DD-RSH-CAM gives F on N's site in h-BN (P63/mmc) a trap level Et − Ev (2+/0) of 2.41 eV, a trap depth Ec − Et (2+/0) of 4.32 eV, a trap level Et − Ev (0/1-) of 5.84 eV and a trap depth Ec − Et (0/1-) of 0.89 eV.
r2SCAN with HSE06 band edges predicts that a Ti dopant on a Zr site (Ti_{Zr}) in ZrO2 (Pca2_1, #29) (remark: less sure for a partly filled d or f shell; the host's gap may be too narrow; this method missed its lab check) has a trap level Et − Ev (0/1-) of 4.02 eV, a trap depth Ec − Et (0/1-) of 1.48 eV, a trap level Et − Ev (1-/2-) of 4.84 eV and a trap depth Ec − Et (1-/2-) of 0.66 eV.
r2SCAN with HSE06 band edges gives a Bi dopant on a Ga site (Bi_{Ga}) in GaAs (remark: spin-orbit coupling matters here, and is left out; a charge may not be stable) a trap level Et − Ev (2+/1+) of 0.23 eV and a trap depth Ec − Et (2+/1+) of 1.12 eV.
HSE06 predicts that interstitial O in beta-Si3N4 (P63/m) (remark: a lower state may be missing; a charge may not be stable; the carriers may be the host's own; the host's gap may be too narrow; this method missed its lab check) has a trap level Et − Ev (2+/1+) of 0.01 eV, a trap depth Ec − Et (2+/1+) of 5.76 eV, a trap level Et − Ev (1+/0) of 0.07 eV and a trap depth Ec − Et (1+/0) of 5.69 eV.
r2SCAN with HSE06 band edges + a hydrogenic model with r2SCAN's band mass predicts that an interstitial Mg atom (Mg_{i}) in 4H-SiC (remark: a lower state may be missing; the host's gap may be too narrow) has a trap level Et − Ev (2+/1+) of 2.95 eV, a trap depth Ec − Et (2+/1+) of 0.19 eV, a trap level Et − Ev (1+/0) of 3.09 eV and a trap depth Ec − Et (1+/0) of 0.05 eV.
DD-RSH-CAM gives a Ru dopant on a Ti site (Ru_{Ti}) in Pb2ZrTiO6 (R3m, #160) (remark: less sure for a partly filled d or f shell; a charge may not be stable) a trap level Et − Ev (3+/2+) of 0.13 eV, a trap depth Ec − Et (3+/2+) of 4.25 eV, a trap level Et − Ev (2+/1+) of 0.22 eV and a trap depth Ec − Et (2+/1+) of 4.16 eV.
HISS gives As on Hf's site in monoclinic HfO2 (P21/c) (net spin 1 μB at charge -2 and 0 μB at charge -3) (remark: one charge is never the lowest (negative U); the same atoms are lower as another defect; this method missed its lab check) a trap level Et − Ev (2-/3-) of 5.87 eV and a trap depth Ec − Et (2-/3-) of 0.71 eV.
dielectric-dependent range-separated hybrid r2SCAN predicts that Ti interstitial within a freestanding 2H-WS2 monolayer (remark: the same atoms are lower as another defect; such values missed their lab check) has a trap level Et − Ev (1-/2-) of 3.05 eV, a trap depth Ec − Et (1-/2-) of -0.12 eV and a vacuum-referenced (-1/-2) charge transition level of -3.38 eV.
HSE06 predicts that interstitial O in amorphous In-Ga-Zn oxide (In:Ga:Zn = 4:2:3) (at a site where it rests at charge 0 as a peroxide ion, with O bonded to Zn at 1.91 Å, Zn at 2.05 Å, and O bonded to In at 2.13 Å, In at 2.28 Å, In at 2.52 Å) (remark: a learned potential made the glass; not checked against measurements, and a related check on crystals missed; one site in one model) has a trap level Et − Ev (0/2-) of 1.80 eV.
r2SCAN+rVV10 on r2SCAN geometries predicts that an extra Sr atom in amorphous Al2O3 (mean over cells' lowest sites) (remark: not checked against measurements; a learned potential made the glass; charge or spin leaves the guest in some cells; a charge between them is left out, as it didn't stay on the guest) has a trap level Et − Ev (2+/0) of 3.79 eV.
r2SCAN+rVV10 with HSE06 band edges predicts that Ru on Mo's site in 2H-MoS2 (P63/mmc) (remark: less sure for a partly filled d or f shell) has a trap level Et − Ev (1+/0) of 0.55 eV and a trap depth Ec − Et (1+/0) of 0.93 eV.
HSE06 gives an interstitial Zn atom (Zn_{i}) in Si (global-minimum configuration found for each charge state) a trap level Et − Ev (2+/1+) of 0.31 eV, a pressure coefficient of the (+2/+1) charge transition level with respect to the valence band edge of -1 meV/GPa and a pressure dependence of the (+2/+1) level depth below EC, d(EC − ET)/dP of -17 meV/GPa.